formula, space group, system, theory, remark, result
YZr2N3, P4/nmm, -, r²SCAN, -, formation energy -1.92 eV/atom
Ag5In5O48S12Tl2, "P2/m, #10", (0 0 1) surface plane, r²SCAN, may be polar, surface energy 0.74 J/m2
KTlYInSe4, P2/m, -, r²SCAN, -, bulk modulus 42 GPa
Fe2GaB2, Cmmm, (101) surface, r²SCAN, -, surface energy 1.83 J/m2
B3OsRu2Zr3, "Amm2, #38", (0 1 0) surface plane, r²SCAN, -, surface energy 2.87 J/m2
B4BiO12Sc2Y, "P-1, #2", (0 1 -1) surface plane, r²SCAN, -, ionization energy 6.67 eV
InPt5Si, "P4/mmm, #123", (1 1 1) surface plane, r²SCAN, -, surface energy 1.71 J/m2
Ca2ErO6Ta, "Pc, #7", -, HSE06, 4f levels left out, calculated least direct gap 6.17 eV
CsIr4Si4Y, "P4/mmm, #123", -, r²SCAN, -, density 8.98 g/cm³; energy above competing phases 42 meV/atom; cohesive energy 6.04 eV/atom; states at Fermi level 0.35 per eV per atom
Ac3GeKTe3, "R3m, #160", -, r²SCAN+rVV10, -, calculated band gap 0.35 eV
F2Mg3N2O2Se6Y6, "P-1, #2", -, RPBE, -, adsorption energy of H by RPBE 0.24 eV
AlFO4Sr3, "I4/mcm, #140", -, r²SCAN, -, volume 14.1 Å³/atom
In3Se7W2, "P-6, #174", -, vdW-DF3-opt2, -, formation energy -0.49 eV/atom
Bi4I4MgSr7, "Pc, #7", -, r²SCAN+rVV10, -, formation energy -1.39 eV/atom
BaNb2O6, C2221, (023) surface, r²SCAN, -, surface energy 0.96 J/m2
BeCu2GeS4, "I-4, #82", -, r²SCAN, -, formation energy -0.62 eV/atom